First-principles data

A C atom (bonded to H and 2 C, and to Co of the surface; one of 4 alike) of intact adsorbed CoCp2 on bare Co(0001) (coverage 1.19 per nm²) was studied in r2SCAN+rVV10 (remark: partly dissociated, with a bond stretched by over 18%; at best metastable, as a reacted form is lower), where its bond length C-H equals 1.08 Å, its shortest bond length C-C equals 1.40 Å, its longest bond length C-C equals 1.45 Å, its bond length C-Co (to the surface) equals 2.33 Å and its height above the adsorbate-free surface's top heavy atom equals 2.4 Å.

Within rev-vdW-DF2, the band of the twist of SiH2 bonded to N and O (one mode per cell) at the reacting site before the step O-SiH2(NEt2)* + H2O → O-SiH2(OH)* + HNEt2 (earlier: SiH2(NEt2)2 binds at O-H and loses NEt2 as HNEt2) on amorphous InGaZnO4 with 6.9 OH/nm² (1.2 nm² supercell) (remark: not checked against measurements; one small patch, and a learned potential made the glass) is found to have an infrared intensity (per cell, field normal to the surface) of 0.8 km/mol.

an individual In atom on the (111) surface of Ni was studied in RPBE (remark: the same calculation in r2SCAN+rVV10 missed its lab check on barriers), where its hopping diffusion barrier in the easiest direction equals 0.027 eV.

The etch step (*Si)GeH3 + *Ge-H → *Si + *Ge + GeH4(g) (GeH4 leaving, with a neighbour's H; once the site has reacted with 2 H2) on H-covered Si0.5Ge0.5(100) surface (2×1, 1 H on each dimer atom) (surface Ge with pre-reaction bonds to H of 1.53, 1.53 and 1.54 Å and to Si of 2.40 Å, of which the 2.40 Å one breaks, lateral cell area 1.22 nm²) was studied in r2SCAN+rVV10 (remark: one random arrangement of the alloy), where its Ge-H distance at the transition state (a bond that the reaction forms) equals 1.63 Å, its Ge-H distance at the transition state (a bond that the reaction breaks) equals 2.03 Å, its Ge-Si distance at the transition state (a bond that the reaction breaks) equals 3.21 Å and its lower bound on the transition state's imaginary frequency equals 270 cm-1.

Within harmonic transition-state theory on r2SCAN+rVV10//rev-vdW-DF2, hydrogen loss from adsorbed SiHC(CH3)(NCH3)2 (SiHC(CH3)(NCH3)2* → SiC(CH3)(NCH3)2* + H*) on the Ni/Si-terminated NiSi(010) slab with bulk axes b < a < c (remark: the same calculation in rev-vdW-DF2 missed its lab check on barriers; the surface itself rearranges; a pose that displaces a surface atom is lower) is found to have a log10 of the backward rate constant in s⁻¹ (300 °C, per site at unit coverages) of 8.2.

A Ga atom (neighbours O at 1.87, 1.87, 1.88 and 1.91 Å; nearest metal Ga at 3.06 Å; 4.56 Å from the defect) at an O vacancy holding one H (charge 0; as H on metal; the missing O was bonded to 2 Ga and 1 Zn; nearest metals Ga at 1.8 Å, Zn at 2.0 Å, Ga at 2.2 Å, Ga at 2.6 Å and Ga at 2.8 Å) in a-Ga-Zn-O (cation ratio Ga:Zn = 5:1) was studied in r²SCAN (remark: a learned potential made the glass; it may ionize in a larger cell; this form is never the stable one in HSE06), where its net s spin on the atom (in its PAW sphere) equals 0.012 electrons, its net p spin on the atom (in its PAW sphere) equals 0.007 electrons and its net d spin on the atom (in its PAW sphere) equals 0.002 electrons.

Within r2SCAN on HSE06 geometries, Ge on Si's site next to interstitial Li in alpha-quartz SiO2 (P3221) (charge 0, spin 1/2, about C1 symmetry, nucleus: O with 1 Si at 1.61 Å, 1 Li at 1.83 Å and 1 Ge at 2.01 Å, 2.01 Å from the atom with the most spin) (remark: this charge is never the stable one; in a test radical the isotropic part was over 25% off the all-electron value) is found to have an isotropic ¹⁷O hyperfine coupling a of -161 MHz and an axial ¹⁷O hyperfine coupling b (A∥ = a + 2b) of -32.0 MHz.

Within LAK ΔSCF on r2SCAN geometries, an O atom (neighbours Zn at 1.94 Å (which has 4 O), Zn at 2.00 Å (4 O), In at 2.14 Å (5 O), Zn at 2.18 Å (4 O); 2.32 Å from the defect) at an O vacancy holding two H (charge 0; as two H on metals; the missing O was bonded to 3 In and 1 Zn; nearest metals In at 2.0 Å, Zn at 2.3 Å, In at 2.5 Å, In at 2.5 Å and Zn at 2.6 Å) in amorphous mixed oxide of indium, gallium and zinc in the atomic proportions 2:1:3 (remark: not checked against measurements; a learned potential made the glass) is found to have a core-level O 1s binding-energy shift (relative to its element's mean in the defect-free film) of -0.44 eV.

Within HSE06 ΔSCF on r2SCAN geometries, an In atom (with a share of the trapped electrons; neighbours O at 2.17, 2.27, 2.27 and 2.40 Å; H at 1.91 Å; nearest metal Ga at 2.82 Å; 1.77 Å from the defect) at an O vacancy holding one H (charge -1; as H on metal; the missing O was bonded to 1 In, 1 Ga and 1 Zn; nearest metals In at 1.8 Å, Zn at 2.1 Å, Ga at 2.3 Å, In at 3.2 Å and In at 3.3 Å) in amorphous mixed oxide of indium, gallium and zinc in the atomic proportions 2:3:1 (remark: not checked against measurements; a learned potential made the glass; it may ionize in a larger cell; metals trap two of the electrons, and in HSE06 such forms are almost never as stable as charge +1; includes a lasting rearrangement of the glass; without the cell's charged background, about 0.2 eV higher per unit of positive charge) is found to have a core-level In 3d binding-energy shift (relative to its element's mean in the defect-free film) of -0.06 eV.

outward diffusion of N at the Al-terminated NiAl(100) surface (the most weakly bound atom of an adsorbed layer of 10.6 N atoms/nm² (7 per cell), with the others left on the surface, from its most stable site 2.15 to 4.3 Å deep to that up to 2.15 Å deep) was studied in r2SCAN+rVV10 on rescaled rev-vdW-DF2 geometries (remark: not checked against measurements; not the effective barrier, as the route passes a lower minimum that would trap the atom), where its energy of the saddle point relative to the starting site (without zero-point energy) equals 2.64 eV.

the reaction IrCl(CO)3* → Ir(CO)3* + Cl* on Al/Ir-terminated IrAl(110) precovered with 5.9 Cl per nm² (1.02 nm² surface supercell) was studied in optB88-vdW//rev-vdW-DF2 (remark: the same calculation in rev-vdW-DF2 missed its lab check on clean surfaces' barriers; the layer rearranges into a higher form than its reference, and a lower one may exist; an adsorbed state may be short-lived; the barrier may be far too high, as the top wasn't joined to the reactant; no saddle, as the path falls straight to the products), where its energy of the proposed path's top above the adsorbed reactant equals 0.62 eV.

the gas-phase dissociative ionization e⁻ + Al(NMe2)3 → Al(NMe2)2 + NMe2⁺ (rearranged) + 2 e⁻ was studied in CCSD(T)//ωB97X-D3(BJ) (remark: not checked against measurements), where its thermochemical threshold energy at 0 K equals 9.76 eV.

Within r²SCAN, an O atom (neighbours Zn at 1.84 Å (which has 4 O), Ga at 1.87 Å (4 O), In at 2.16 Å (6 O); 2.16 Å from the defect) at an O vacancy (charge +2; the missing O was bonded to 1 In, 1 Ga and 1 Zn; nearest metals In at 2.1 Å, Ga at 2.1 Å, Zn at 2.4 Å, In at 3.2 Å and Ga at 3.3 Å) in amorphous In-Ga-Zn oxide (In:Ga:Zn = 3:1:1) (remark: not checked against measurements; a learned potential made the glass; without the cell's charged background, about 0.2 eV higher per unit of positive charge; with the core hole its sign may differ) is found to have an initial-state O 1s binding-energy shift (relative to its element's mean in the defect-free film) of 0.17 eV and an initial-state O 1s binding-energy shift (relative to the same atom without the defect) of 1.15 eV.

An N atom (in N2, which has no bond to the surface; bonded to N; one of 2 alike) of reacted N2O (split into N2 (with no bond to the surface) and O (on Si)) on Si(100)-(2×1) slab with one NH2 at the same end of every dimer in a row and one H at the opposite end (adsorbed at an areal density of 0.85/nm²) was studied in r2SCAN ΔSCF on r2SCAN+rVV10 geometries (remark: not checked against measurements; other products may be lower; less sure, as electrons probably drifted into a level that the hole pulls down; a charge-transfer final state, so the main line may lie higher), where its core-level N 1s binding-energy shift (relative to N bonded to N in gaseous N2O) equals -3.03 eV and its final-state (screening) part of the N 1s shift (relative to N bonded to N in gaseous N2O) equals -3.20 eV.

Within ωB97M-V/SMD//B3LYP-D4 with 12 explicit outer waters plus a DLPNO-CCSD(T) correction found without them, the displacement of 2 H2O from [Zr(OH)2(H2O)6]²⁺(aq) by C2H4O2(aq) to form [Zr(C2H3O2)(OH)(H2O)5]²⁺(aq) (ligand, in any protonation state: acetate) (remark: not checked against measurements, and ωB97M-V/SMD's mean absolute error on binding constants is 2.5 log units) is found to have a log10 of the equilibrium constant at 25 °C of 3.5.

Within ωB97X-D3(BJ), the gas-phase formation of SiI3OCH3 and CH3OH from SiI2(OCH3)2 and HI by protonolysis is found to have a Si-O distance (reacting bond in the first reactant) of 1.61 Å, a Si-O Mayer bond order (reacting bond in the first reactant) of 1.31, a Hirshfeld charge on the Si in the first reactant of 0.38 e, a H-I distance (reacting bond in the second reactant) of 1.61 Å and a H-I Mayer bond order (reacting bond in the second reactant) of 0.99.

Zr(cyclo[CCHCHCHCH])(N(CH3)2)3 adsorbed on Al-terminated D023-ZrAl3(110) was studied in rev-vdW-DF2, where its shortest bond from adsorbate Zr to surface Al equals 2.92 Å, its shortest bond from adsorbate Zr to surface Zr equals 3.55 Å, its shortest bond from adsorbate N to surface Al equals 2.02 Å, its shortest bond from adsorbate C to surface Al equals 2.10 Å, its longest Zr-N bond length within the adsorbate equals 2.31 Å and its longest C-N bond length within the adsorbate equals 1.48 Å.

Within LDA on PBEsol geometries, a random distribution of aluminum vacancies in Al3Ni (No. 62) (6.2 defects per 100 lattice sites, i.e. 8% of the Al sublattice) (remark: the lattice partly rebuilt itself on relaxing; a cell changed shape, which a film might not allow; not fully relaxed) is found to have a density of states at the Fermi level of 0.31 states/(eV atom).

Germanium substituting for yttrium (Ge(Y)) in C-type Y2O3 (charge 0, spin 1/2, on the Y site with 6 O at a mean 2.28 Å, about C3 symmetry, nucleus: Ge with 3 O at 1.89 Å, part of the defect and with the most spin) was studied in PBEsol on HSE06 geometries (remark: this charge is never the stable one; the isotropic part lacks core polarization), where its isotropic ⁷³Ge hyperfine coupling a equals -857 MHz and its axial ⁷³Ge hyperfine coupling b (A∥ = a + 2b) equals -11.4 MHz.

Within DD-r2SCAN, vanadium substituting for aluminum in w-AlN (total magnetic moment 0 μB for q = +2 and 1 μB for q = +1) (remark: such values missed their lab check) is found to have a relaxation energy (charge +2, from the geometry of charge +1) of 0.82 eV, a Huang Rhys factor (charge +2, from the geometry of charge +1) of 9.2, an effective phonon energy (charge +2, along the +2/+1 configuration coordinate) of 84 meV, a relaxation energy (charge +1, from the geometry of charge +2) of 0.85 eV, a Huang Rhys factor (charge +1, from the geometry of charge +2) of 9.7 and an effective phonon energy (charge +1, along the +2/+1 configuration coordinate) of 82 meV.

Within LAK ΔSCF on r2SCAN geometries, an O atom (neighbours Ga at 1.84 Å (which has 4 O), In at 2.11 Å (6 O), In at 2.14 Å (5 O); 2.73 Å from the defect) at an O vacancy (charge 0; the missing O was bonded to 1 In and 2 Ga; nearest metals In at 1.7 Å, Ga at 1.8 Å, Ga at 2.6 Å, Ga at 3.1 Å and In at 3.8 Å) in amorphous In-Ga-Zn oxide (In:Ga:Zn = 3:2:1) (remark: not checked against measurements; a learned potential made the glass) is found to have a core-level O 1s binding-energy shift (relative to its element's mean in the defect-free film) of 0.02 eV.

Within one-shot HSE06 on r2SCAN+rVV10 orbitals and geometries, an unsupported ultrathin film of rutile-phase TiO2 (P42/mnm) consisting of 10 cation planes parallel to (001) (2×2 slab, both faces treated alike, 2 × (2 N substituting 3 O) per face, per 84 Å² cell) (remark: not checked against measurements; these methods wrongly put other TiO2 phases below rutile) is found to have an energy relative to the bulk rutile (P42/mnm) phase and free NH3 and H2O at 0 K of 787.8 meV per cation.

An O atom (neighbours In at 2.10 Å (which has 6 O), In at 2.11 Å (6 O), Zn at 2.14 Å (5 O), In at 2.18 Å (4 O); 2.85 Å from the defect) at an O vacancy holding one H (charge 0; as H on metal; the missing O was bonded to 2 In and 1 Zn; nearest metals In at 2.1 Å, In at 2.2 Å, Zn at 2.8 Å, In at 3.5 Å and Zn at 3.7 Å) in a-In-Zn-O (cation ratio In:Zn = 2:1) was studied in LAK on r2SCAN geometries (remark: not checked against measurements; a learned potential made the glass; it may ionize in a larger cell; this form is never the stable one in HSE06), where its isotropic ¹⁷O hyperfine coupling equals -80.0 MHz, its principal ¹⁷O hyperfine value (smallest in size) equals -68.0 MHz, its principal ¹⁷O hyperfine value (middle in size) equals -69.0 MHz and its principal ¹⁷O hyperfine value (largest in size) equals -103 MHz.

the gas-phase dissociation Mg(NEtMe)2 → Mg(NEtMe) + NEtMe was studied in ωB97M-V//ωB97X-D3(BJ) (remark: not checked against measurements), where its bond dissociation energy at 0 K equals 3.05 eV.

Within RPBE, PtAl2 (No. 225) (cubic fluorite phase, [210] tensile loading, zero lateral and shear stresses) (remark: past the first instability in r2SCAN) is found to have a true tensile stress (at 10% tensile strain) of 9.35 GPa, a true tensile stress (at 12.5% tensile strain) of 11.4 GPa, a true tensile stress (at 15% tensile strain) of 13.5 GPa, a true tensile stress (at 17.5% tensile strain) of 15.6 GPa, a true tensile stress (at 20% tensile strain) of 17.7 GPa and a true tensile stress (at 22.5% tensile strain) of 19.4 GPa.

Within PW6B95-D3(BJ)//ωB97X-D3(BJ), gaseous Co(Me-amd)(HCOO) (Me-amd: N,N'-dimethylacetamidinate) is found to have an energy of the doublet relative to the quartet of 34.5 kJ/mol.

Within LAK on r2SCAN geometries, a Ga atom (bonded to 5 O at 1.88 to 2.25 Å) in amorphous Ga2O3 (no defects, quench #8) (remark: such values missed their lab check; a learned potential made the glass) is found to have a quadrupole coupling C_Q of ⁷¹Ga of 22.6 MHz.

The hydrogen-oxygen pair (H(i)–O(N)) in wurtzite GaN (No. 186) (N↑ − N↓ equivalent to 0 μB at q = +2 and 1 μB at q = +1, higher-lying local minimum at q = +2) was studied in HSE06 + one-dimensional multiphonon theory (remark: one charge is never the lowest (negative U); the pair isn't bound at some charges; from an extrapolated curve; near or past the s-wave limit, so it only shows fast capture; such values missed their lab check badly, and real capture can be far faster), where its direct multiphonon capture cross-section at 300 K (electron capture at charge +2) equals 2.2e-13 cm², its direct multiphonon capture cross-section at 450 K (electron capture at charge +2) equals 3.5e-13 cm², its direct multiphonon capture coefficient at 300 K (electron capture at charge +2) equals 5.7e-06 cm³/s and its activation energy of the capture cross-section near 300 K (electron capture at charge +2) equals 0.04 eV.

Within r2SCAN molecular dynamics, the recoil ejection of Br from the surface of Br-modified Ge(100) (3.1 Br atoms/nm² added to the clean p(2×2) buckled-dimer surface) (3.893 eV Br recoil perpendicular to and away from the surface, outermost site, 1 Br–Ge surface bond, cell area 1.28 nm², 0 K, one run) is found to have a force pulling the Br back (at 17.31 fs) of 2.00 eV/Å, a force pulling the Br back (at 38.36 fs) of 1.82 eV/Å, a force pulling the Br back (at 64.44 fs) of 1.40 eV/Å, a force pulling the Br back (at 97.89 fs) of 0.72 eV/Å and a force pulling the Br back (at 133.89 fs) of 0.37 eV/Å.

Be on In's site next to Si on In's site in zinc-blende InP (F-43m) (in its lowest form at each charge) was studied in HSE06, where its lowest principal value of the elastic dipole (positive if it expands the crystal) (charge 0) equals -18.3 eV, its middle principal value of the elastic dipole (positive if it expands the crystal) (charge 0) equals -18.2 eV and its highest principal value of the elastic dipole (positive if it expands the crystal) (charge 0) equals -17.6 eV.

Within CCSD(T) with measured sublimation enthalpies, the reaction WF6(g) + 3 chd(g) → W(s) + 3 C6H6(g) + 6 HF(g) (chd: 1,3-cyclohexadiene) is found to have a reaction enthalpy at 298 K of 1.09 eV.

Vanadium (V, which isn't a vacancy) on Si's site next to a vacancy of C in 4H-SiC (P63mc) (4H polytype, charge 0, spin 1/2, on the hexagonal site of C and the hexagonal site of Si, about Cs symmetry, nucleus: Si with 3 C at 1.88 to 1.93 Å, 2.72 Å from the atom with the most spin) was studied in HSE06 (remark: the isotropic part lacks core polarization), where its principal ²⁹Si hyperfine value (smallest in size) equals 208 MHz, its principal ²⁹Si hyperfine value (middle in size) equals 208 MHz and its principal ²⁹Si hyperfine value (largest in size) equals 278 MHz.